Simulation summary

Within HSE06, Ba4CuO12Re2 (C2/m) is found to have a sizes of the largest moments within atomic spheres (Cu) of 0.78 μB.
Cu4Ge4Hf3 (Immm) was studied in HSE06, where its computed band gap equals 0.00 eV.
MgCuSn (P63mc) was studied in r2SCAN, where its wavelength (dip in reflectance) equals 680 nm and its reflectance (dip in reflectance) equals 42 %.
Rb4Cu3HgF12 (Im-3m) was studied in r2SCAN, where its magnetic moment equals 0.15 μB/atom.
Mn2ScTe6Tl3 (C2/m) was studied in r2SCAN+rVV10, where its magnetisation equals 0.28 T and its spin polarisation at Fermi level equals 82 %.
Within r2SCAN, CaLaNi (Cmcm) is found to have a colour CIELAB (L*) of 79, a colour CIELAB (a*) of 3, a colour CIELAB (b*) of 4 and a colour CIELAB (C*) of 5.
O2Sc4Sn3Y2 (I4/mmm) was studied in r2SCAN, where its shear modulus equals 55.1 GPa, its Young's modulus equals 137 GPa, its Poisson ratio equals 0.24, its density equals 5.33 g/cm³, its hydrostatic bulk modulus equals 87.5 GPa and its universal anisotropy index equals 0.33.
Na10Sn12Sr (I-43m) was studied in r2SCAN, where its elastic constant (C11) equals 34.1 GPa, its elastic constant (C12) equals 17.7 GPa and its elastic constant (C44) equals 16.2 GPa.
BiSc4Se2Te (P2/m) was studied in r2SCAN, where its absorption of a small sphere in water (400 to 700 nm) equals 18 μm²/μm³ and its absorption of a small sphere in water (700 to 1350 nm) equals 11 μm²/μm³.
Fe2MnSi (P4/mmm) was studied in r2SCAN, where its mean Bader basin volume (Fe) equals 11.1 Å³, its mean Bader basin volume (Mn) equals 10.6 Å³ and its mean Bader basin volume (Si) equals 13.7 Å³.
Within r2SCAN+U, IrNiO6Sb (P4_2nm) is found to have an electron mass (in the ab plane) of 1.6 m_e and an electron mass (along c) of 18 m_e.
Within r2SCAN+rVV10, RbLiPbO2 (C2/m) is found to have an electron mass (along b) of 0.83 m_e, an electron mass (at 9° from c) of 0.84 m_e and an electron mass (at 9° from the normal to the bc plane) of 2.7 m_e.
Within r2SCAN, Pt2MnAl (I4/mmm) is found to have a computed band gap with spin-orbit coupling of 0.00 eV.
Within r2SCAN, LaCH (C2/m) is found to have a formation energy of -0.55 eV/atom.
Within r2SCAN, YScCuIn (F-43m) is found to have a states at the Fermi level per eV per atom of its element (Y 4d) of 0.85, a states at the Fermi level per eV per atom of its element (Sc 3d) of 1.11, a states at the Fermi level per eV per atom of its element (Cu 3d) of 0.11, a states at the Fermi level per eV per atom of its element (In 5s) of 0.005 and a states at the Fermi level per eV per atom of its element (In 5p) of 0.12.
Within r2SCAN, GaPd4Sc2Si (Amm2) is found to have an absorption of a small sphere in water (400 to 700 nm) of 17 μm²/μm³ and an absorption of a small sphere in water (700 to 1350 nm) of 5.2 μm²/μm³.